formula; space group; case; theory; principal ¹⁴N hyperfine value (smallest in size) [MHz]; principal ¹⁴N hyperfine value (middle in size) [MHz]; principal ¹⁴N hyperfine value (largest in size) [MHz]; core-polarization part of the isotropic ¹⁴N hyperfine coupling [MHz]
β-Si3N4; P63/m; C_Si–Al_Si pair, charge 0, spin 1/2, about C1 symmetry, nucleus: N with 2 Si at 1.71 Å and 1 Al at 1.84 Å, 2.71 Å from the atom with the most spin; HSE06 hybrid DFT; 5.05; 5.10; 25.6; -6.62